TaW₂ [Fmmm], neutral Ta vacancy (VTa), -1.2% equibiaxial strain in (001) ∥ cubic {110}, supercell size: 36 atoms, μ at the Ta-rich limit | SevenNet-l3i5 (machine-learned potential) | formation energy 3.16 eV
rutile GeO2 [P42/mnm], neutral O vacancy, 24-atom cell, Ge-rich | PET-OMat-S (machine-learned potential) | formation energy 1.95 eV
cassiterite (SnO₂), neutral Sn vacancy (VSn), 24-site supercell, μ_Sn at the Sn-rich limit | DFT-LDA (remark: doubtful: it includes the strain energy of another functional's geometry) | formation energy 13.18 eV
WMoGeSi₃ [P2₁/m], neutral Si on the W site (SiW), 24-site supercell, all Δμ = 0 relative to the elemental phases | PET-OMAD-S (machine-learned potential) | formation energy 3.78 eV
HfZr2TiO8 [I-4], neutral Hf-on-Zr antisite (4-fold site), 24-atom cell, from the pure elements | MACE-MPA-0 (machine-learned potential) | formation energy -0.58 eV
Sn2Si3C4Ge [Cm], neutral Ge-on-C antisite (site 3 of 4), 30-atom cell, from the pure elements | r²SCAN | formation energy 0.07 eV
rocksalt PbTe [Fm3̄m], neutral Te vacancy (VTe), 32-site supercell, μ_Pb at the Pb-rich limit | MACE-MPA-0 (machine-learned potential) | formation energy 0.81 eV
zircon-type ThSiO₄, neutral O self-interstitial (Oᵢ), 36-site supercell, all Δμ = 0 relative to the elemental phases | MACE-MPA-0+D3(BJ) (machine-learned potential) | formation energy 1.51 eV
Li₂Zn [Cm], neutral Li vacancy (VLi) (site 1 of 2), 27-site supercell, μ_Zn at the Zn-rich limit | PET-MAD-S 1.6 (machine-learned potential) | formation energy 0.52 eV
InGa₃Sb₄ [P4̄3m], neutral Li interstitial (Liᵢ), 32-site supercell, all Δμ = 0 relative to the elemental phases | GGA-PBE (remark: doubtful) | formation energy -0.54 eV
InGa2AlP4 [Amm2], neutral In-on-Al antisite, 32-atom cell, from the pure elements | PBEsol+D3(BJ) (remark: doubtful: it includes the strain energy of another functional's geometry) | formation energy 0.67 eV
GaAlPSb [Cm], neutral Sb vacancy (VSb), -1.5% biaxial epitaxial strain on (101̄0) (ordered-phase indexing), 36-atom simulation cell, elemental phases as reference | PBEsol+D3 (remark: doubtful: it includes the strain energy of another functional's geometry) | formation energy 1.93 eV
SnSi₃Ge₄ [Cm], neutral Sn vacancy (VSn), 32-site supercell, all Δμ = 0 relative to the elemental phases | WC (remark: doubtful: it includes the strain energy of another functional's geometry) | formation energy 2.07 eV
MgAg₂ [C2/m], neutral Mg vacancy (VMg), 36-site supercell, μ_Ag at the Ag-rich limit | GGA-PBE | formation energy 0.77 eV
PtNi3Si4 [R3], neutral Si-on-Pt antisite, 32-atom cell, from the pure elements | GGA-PBEsol | formation energy 2.67 eV
FePtNi [Cm], neutral C interstitial (Cᵢ), 36-site supercell, all Δμ = 0 relative to the elemental phases | GGA-PBE | formation energy 0.78 eV
LiBiO₂ [Pmm2], neutral O vacancy (VO) (next to 2 Li), +4.5% biaxial epitaxial strain on (100) (ordered-phase indexing), 32-atom simulation cell, elemental phases as reference | PBE+D3(BJ) | formation energy 3.97 eV
GeSi₄ [Cm], neutral Li interstitial (Liᵢ), 30-site supercell, μ_Si at the Si-rich limit | PET-OMat-S (machine-learned potential) | formation energy 0.26 eV
Ba₂BiTaO₆ [I4/m], neutral O vacancy (VO) (5-fold site), 30-site supercell, all Δμ = 0 relative to the elemental phases | DFT-LDA (remark: doubtful: it includes the strain energy of another functional's geometry) | formation energy 5.19 eV
ZrTi₃N₄ [Cmmm], neutral N self-interstitial (Nᵢ), 32-site supercell, all Δμ = 0 relative to the elemental phases | SevenNet-0 (machine-learned potential) | formation energy 1.97 eV
Li₃Cl₂Br [P3m1], neutral F interstitial (Fᵢ), 36-site supercell, all Δμ = 0 relative to the elemental phases | GGA-PBE | formation energy -1.50 eV
beta-MoSi₂ [P6₂22], neutral H interstitial (Hᵢ), 27-site supercell, μ_Si at the Si-rich limit | MACE-MPA-0 (machine-learned potential) | formation energy 1.24 eV
Bi₂Te₂Se, neutral Bi on the Te site (BiTe) in a sheet, 35-site supercell, all Δμ = 0 relative to the elemental phases | revPBE (remark: doubtful: it includes the strain energy of another functional's geometry) | formation energy 1.36 eV
In₂Ga₂AlAs₅ [Cm], neutral As self-interstitial (Asᵢ), 30-site supercell, all Δμ = 0 relative to the elemental phases | PBE+D3(BJ) (remark: doubtful: it includes the strain energy of another functional's geometry) | formation energy 2.83 eV
HfSnTe₃S [Pm], neutral Te vacancy (VTe) (site 3 of 3), 24-site supercell, all Δμ = 0 relative to the elemental phases | r²SCAN+D3(BJ) | formation energy 0.93 eV
W3MoS8 [Pmm2], neutral Li interstitial, 24-atom cell, from the pure elements | DFT-LDA (remark: doubtful: it includes the strain energy of another functional's geometry) | formation energy -0.45 eV
CoAgSi₄ [R3̄m], neutral Co on the Si site (CoSi) (10-fold site), 24-site supercell, all Δμ = 0 relative to the elemental phases | GGA-PBE (remark: doubtful: it includes the strain energy of another functional's geometry) | formation energy -0.33 eV
Cu3Se2 [Cm], neutral O interstitial, 30-atom cell, Cu-rich | GGA-PBE | formation energy 0.08 eV
beta-Si₃N₄, neutral Li interstitial (Liᵢ), 28-site supercell, μ_Si at the Si-rich limit | optB88-vdW (remark: doubtful: it includes the strain energy of another functional's geometry) | formation energy 2.31 eV
InGa2SbAs2 [P3m1], neutral Sb vacancy, 24-atom cell, from the pure elements | PBE+D3 | formation energy 2.54 eV
SrPtSi [P2₁3], neutral Pt self-interstitial (Ptᵢ), 24-site supercell, all Δμ = 0 relative to the elemental phases | WC (remark: doubtful: it includes the strain energy of another functional's geometry) | formation energy 0.92 eV
TaSi₂ [P3₂12], neutral Si vacancy (VSi), 27-site supercell, μ_Ta at the Ta-rich limit | MACE-MPA-0 (machine-learned potential) | formation energy 1.13 eV